Calculated properties

Calculations on HfMgN2 [#166] with r²SCAN yield a volumetric mass density of 8.54 g/cm3, a formation energy with respect to competing phases of 13 meV/atom and an E_coh of 6.08 eV per atom.

Calculations on Cs2ThF6 [Fm-3m] with DD-r2SCANH with spin-orbit coupling yield an Eg^dir − Eg (DD-r2SCANH) of 0.13 eV.

Calculations on FeBaLiSe3 [#12] with HSE yield a theoretical smallest direct band-gap energy Eg,dir of 2.27 eV and a volumetric mass density of 4.61 g/cm3.

Calculations on Mn6FeAlSi2 [P21] with r²SCAN yield an E_f of -0.22 eV per atom.

Calculations on AuLi2P [#15] with HSEsol yield a magnetization M of 0.00 μB per atom.

With r²SCAN, we obtain for Fe3Rh [Pm-3m] a volumetric mass density of 8.95 g/cm3, a formation energy with respect to competing phases of 6 meV/atom, an E_coh of 5.02 eV per atom and a total density of states (TDOS) at EF of 0.33 per eV per atom.

Calculations on V5Si3 [I4/mcm] with r²SCAN yield an E_f of -0.62 eV per atom. Experiment gives it a formation enthalpy of -94 kcal/mol (298 K).

With r2SCAN+U, we obtain for zircon-type VBiO4 a magnetization M of 0.00 μB per atom.